DFT results

tantalum digermanide (space group Pnma), dilute-limit Ga incorporation / LDA / heat of solution of Ga: 0.57 eV / heat of solution of Ga at saturation: 0.65 eV / change of volume by one atom of Ga: 1.1 Å³ / excess of the heat at saturation over that from the element: 0.08 eV